DFT results

Ca3AuSn3Ge2 (No. 189); rev-vdW-DF2; calculated band-gap energy: 0.00 eV
ordered Mg0.2Zn0.8Se(100) surface (No. 82), t_film = 9.0 Å; HSE06; calculated band-gap energy: 2.22 eV
VMoS2TeSe (No. 6); rev-vdW-DF2; calculated band-gap energy: 0.00 eV
Ir, (0001) film, about 13 Å thick, with Pt for the outermost Ir; WC; calculated band-gap energy: 0.00 eV
K3NbSe2Te2 (Fmm2), (110) surface, 12.1 Å film; HSE06; calculated band-gap energy: 2.16 eV
Au3InGaSb(001) surface (No. 11), t_film = 8.1 Å; HSE06; calculated band-gap energy: 0.00 eV
Fr3Bi (Fm-3m); r2SCAN (remark: doubtful: the gap is so narrow that the bands may be crossed or inverted); calculated band-gap energy: 0.11 eV
In2AlF6(010) surface (No. 12), t_film = 10.8 Å; HSE06; calculated band-gap energy: 0.00 eV